Simulation summary

Task: estimate the transition-state theory on optB88-vdW//r2SCAN+rVV10 result for tetrakis(dimethylamido)zirconium adsorbed on a full inhibitor layer of acetic acid (bound by AcOH → C2H3O2* + ½ H2; 5.6 per nm²) on TiN(100) (clean surface) (supercell area 1.78 nm², p_gas = 10 Pa) (remark: not checked against measurements; its electronic state is in doubt; with estimated vibrations).
Answer: log10(θ) at adsorption-desorption equilibrium for the intact molecule, 250 °C, reactions ignored -9.4

Task: estimate the transition-state theory on optB88-vdW//r2SCAN+rVV10 result for (cyclopentadienyl)tris(dimethylamido)hafnium adsorbed on a full inhibitor layer of 1,2,4-triazole (bound by triazole + NH2* → C2H2N3* + NH3; 3.4 per nm²), less one molecule per cell, on amorphous Si3N4 with 4.3 NH2 and 4.3 NH per nm² (1.16 nm² cell, gas at 10 Pa) (remark: not checked against measurements; one patch of a glass that a learned potential made; the slab has a lower form; with estimated vibrations).
Answer: log10(θ) at adsorption-desorption equilibrium for the intact molecule, 250 °C, reactions ignored -2.4

Task: estimate the transition-state theory on optB88-vdW//r2SCAN+rVV10 result for Mo(CO)6 adsorbed on a full inhibitor layer of butanoic acid (bound by nPrCOOH + OH* → C4H7O2* + H2O; 3.4 per nm²), less one molecule per cell, on a-SiO2 (4.1 OH/nm²) (supercell area 1.45 nm², p_gas = 10 Pa) (remark: not checked against measurements; one patch of a glass that a learned potential made; the slab has a lower form; with estimated vibrations).
Answer: log10(θ) at adsorption-desorption equilibrium for the intact molecule, 250 °C, reactions ignored -4.8

Q: What does transition-state theory on r2SCAN+rVV10 give for trichloro(cyclopentadienyl)hafnium adsorbed on a full inhibitor layer of acetylacetone (enol) (bound by Hacac → C5H7O2* + ½ H2; 2.5 per nm²) on bare (0001) face of ruthenium (supercell area 1.57 nm², p_gas = 10 Pa) (remark: not checked against measurements; with estimated vibrations)?
A: The log10(θ) at adsorption-desorption equilibrium for the intact molecule, 250 °C, reactions ignored is -7.4.

Task: estimate the transition-state theory on optB88-vdW//r2SCAN+rVV10 result for butyl(dimethylamino)dimethylsilane adsorbed on bare (111) face of copper (supercell area 1.48 nm², p_gas = 10 Pa) (remark: not checked against measurements).
Answer: log10(θ) at adsorption-desorption equilibrium for the intact molecule, 250 °C, reactions ignored -4.5

Q: What does transition-state theory on r2SCAN+rVV10 give for MoO2Cl2 adsorbed on a full inhibitor layer of trichloro(propyl)silane (bound by Si(nPr)Cl3 + H* → SiC3H7Cl2* + HCl; 2.7 per nm²) on amorphous Al2O3 with 7.2 OH per nm² (1.11 nm² cell, gas at 10 Pa) (remark: not checked against measurements; one patch of a glass that a learned potential made; the slab has a lower form; with estimated vibrations)?
A: The log10(θ) at adsorption-desorption equilibrium for the intact molecule, 400 °C, reactions ignored is -7.9.

Q: What does transition-state theory on optB88-vdW//r2SCAN+rVV10 give for MoO2Cl2 adsorbed on a full inhibitor layer of butanethiol (bound by BuSH + OH* → C4H9S* + H2O; 3.3 per nm²), less one molecule per cell, on a-HfO2 (6.7 OH/nm²) (supercell area 1.19 nm², p_gas = 10 Pa) (remark: not checked against measurements; one patch of a glass that a learned potential made; with estimated vibrations)?
A: The log10(θ) at adsorption-desorption equilibrium for the intact molecule, 400 °C, reactions ignored is -5.1.

Q: What does transition-state theory on rev-vdW-DF2//r2SCAN+rVV10 give for SiH2Cl2 adsorbed on 2×1 reconstruction of the Si0.5Ge0.5 (100) surface terminated with one chlorine per dimerized atom (supercell area 1.22 nm², p_gas = 10 Pa) (remark: not checked against measurements; one random arrangement of the alloy)?
A: The log10(θ) at adsorption-desorption equilibrium for the intact molecule, 250 °C, reactions ignored is -10.1.

Q: What does transition-state theory on rev-vdW-DF2//r2SCAN+rVV10 give for H2 adsorbed on a full inhibitor layer of butylphosphonic acid (bound by BuPO3H2 + OH* → PC4H10O3* + H2O; 4.5 per nm²) on hydroxylated m-ZrO2(-111) slab carrying 4.5 bridging OH per nm² (supercell area 1.33 nm², p_gas = 10 Pa) (remark: r2SCAN+rVV10 missed its lab check on layers' densities and losses; the reference surface relaxed to a lower form)?
A: The log10(θ) at adsorption-desorption equilibrium for the intact molecule, 250 °C, reactions ignored is -6.6.

Task: estimate the transition-state theory on optB88-vdW//r2SCAN+rVV10 result for tetrakis(ethylmethylamido)hafnium adsorbed on a full inhibitor layer of trimethoxy(propyl)silane (bound by Si(nPr)(OMe)3 → SiC5H13O2* + CH2O* + ½ H2; 2.0 per nm²), less one molecule per cell, on bare (110) face of tungsten (supercell area 1.48 nm², p_gas = 10 Pa) (remark: not checked against measurements; the reference layer relaxed to a lower form; with estimated vibrations).
Answer: log10(θ) at adsorption-desorption equilibrium for the intact molecule, 250 °C, reactions ignored -2.2

Q: What does transition-state theory on r2SCAN+rVV10 give for HfCl4 adsorbed on a full inhibitor layer of acetylacetone (enol) (bound by Hacac + OH* → C5H7O2* + H2O; 2.8 per nm²) on Cu2O(100) with 5.6 bridging OH per nm² (a model of copper's native oxide) (1.43 nm² cell, gas at 10 Pa) (remark: not checked against measurements; with estimated vibrations)?
A: The log10(θ) at adsorption-desorption equilibrium for the intact molecule, 250 °C, reactions ignored is -10.3.

Task: estimate the transition-state theory on ωB97M-V//r2SCAN+rVV10 result for (cyclopentadienyl)tris(dimethylamido)hafnium adsorbed on amorphous Ta2O5 with 4.7 OH per nm² (1.27 nm² cell, gas at 10 Pa) (remark: not checked against measurements; one patch of a glass that a learned potential made; the slab has a lower form).
Answer: log10(θ) at adsorption-desorption equilibrium for the intact molecule, 250 °C, reactions ignored 0.0

Q: What does transition-state theory on r2SCAN+rVV10 give for tricarbonyl(trimethylenemethane)ruthenium adsorbed on a full inhibitor layer of butylphosphonic acid (bound by BuPO3H2 → PC4H10O3* + H*; 3.8 per nm²) on bare C54-phase TiSi2(001) (supercell area 1.57 nm², p_gas = 10 Pa) (remark: not checked against measurements; the slab has a lower form; with estimated vibrations)?
A: The log10(θ) at adsorption-desorption equilibrium for the intact molecule, 250 °C, reactions ignored is -7.5.

Task: estimate the transition-state theory on r2SCAN+rVV10 result for MoO2Cl2 adsorbed on a full inhibitor layer of acetylacetone (enol) (bound by Hacac + OH* → C5H7O2* + H2O; 2.0 per nm²), less one molecule per cell, on a-TiO2 (4.1 OH/nm²) (supercell area 1.46 nm², p_gas = 10 Pa) (remark: not checked against measurements; a better pose may have been missed; one patch of a glass that a learned potential made; with estimated vibrations).
Answer: log10(θ) at adsorption-desorption equilibrium for the intact molecule, 400 °C, reactions ignored -4.6

Q: What does transition-state theory on r2SCAN+rVV10 give for B2H6 adsorbed on Si(100)-(2×1) with two H per dimer, one on each dimer atom (supercell area 1.18 nm², p_gas = 10 Pa) (remark: not checked against measurements)?
A: The log10(θ) at adsorption-desorption equilibrium for the intact molecule, 250 °C, reactions ignored is -9.0.

Task: estimate the transition-state theory on rev-vdW-DF2//r2SCAN+rVV10 result for bis(cyclopentadienyl)dihydridomolybdenum adsorbed on a full inhibitor layer of acetic acid (bound by AcOH → C2H3O* + O* + ½ H2; 3.9 per nm²) on bare Mo(110) (1.54 nm² cell, gas at 10 Pa) (remark: not checked against measurements; with estimated vibrations).
Answer: log10(θ) at adsorption-desorption equilibrium for the intact molecule, 250 °C, reactions ignored -13.0

Q: What does transition-state theory on rev-vdW-DF2//r2SCAN+rVV10 give for trichloro(cyclopentadienyl)hafnium adsorbed on AlN(0001) with 3/4 ML NH2 and 1/4 ML NH3 on the top-layer Al atoms (supercell area 1.00 nm², p_gas = 10 Pa) (remark: not checked against measurements; the polar slab has an unscreened field)?
A: The log10(θ) at adsorption-desorption equilibrium for the intact molecule, 250 °C, reactions ignored is -9.1.

Q: What does transition-state theory on r2SCAN+rVV10 give for bis(dimethylamino)dimethylsilane adsorbed on bare (111) face of platinum (supercell area 1.07 nm², p_gas = 10 Pa) (remark: its electronic state is in doubt)?
A: The log10(θ) at adsorption-desorption equilibrium for the intact molecule, 250 °C, reactions ignored is 0.0.